First-principles data

Compound; Space group; System; Method; Remark; Result
epsilon-Ti2N; -; -; LDA; -; DOS near E_F (about ±0.4 eV) 0.529 states/eV per atom
Rb2WClBr5; I4mm; V_W^{0} center, supercell size: 36 atoms; HSEsol; doubtful: a missing or small moment may come from starting with too little spin, or none; DOS near E_F (about ±0.4 eV) 0.430 states/eV per atom
BaSr3Pd2Ag6Ga8; Fmm2; -; PBEsol; -; DOS near E_F (about ±0.4 eV) 0.522 states/eV per atom
scandium zinc germanide ScZn2Ge; P4/mmm; -; LDA; -; DOS near E_F (about ±0.4 eV) 0.314 states/eV per atom
molybdenum gallium boride Mo3Ga3B; Imm2; -; optPBE-vdW; -; DOS near E_F (about ±0.4 eV) 0.755 states/eV per atom
ruthenium tin sulfide Ru3Sn2S2; R-3m; -; PBEsol; -; DOS near E_F (about ±0.4 eV) 0.997 states/eV per atom
niobium vanadium telluride Nb3VTe8; R-3m; -; r2SCAN+D3(BJ); not the ground state; "DOS near E_F (about ±0.4 eV) 0.456 states/eV per atom; near-E_F spin polarization 15.88 %; largest single-site spin moment (m_max) 2.007 μB"
MgLaSb2; P4/nmm; -; r2SCAN; -; DOS near E_F (about ±0.4 eV) 0.431 states/eV per atom
Hf6PtIn2 intermetallic; P-62m; V_In^{0} center, supercell size: 27 atoms; PBEsol; -; DOS near E_F (about ±0.4 eV) 0.974 states/eV per atom
Ru2Ni5Ge2Si2; P3m1; -; optB86b-vdW; -; DOS near E_F (about ±0.4 eV) 0.588 states/eV per atom
L10 FePt; P4/mmm; In substituting for Pt, 1 in 16; PBEsol; -; "DOS near E_F (about ±0.4 eV) 0.768 states/eV per atom; near-E_F spin polarization -36.17 %; largest single-site spin moment (m_max) 2.882 μB"
LuB2C; Pbam; C_B^{0} center (next to 2 B and 1 C), supercell size: 32 atoms; rev-vdW-DF2; -; DOS near E_F (about ±0.4 eV) 0.188 states/eV per atom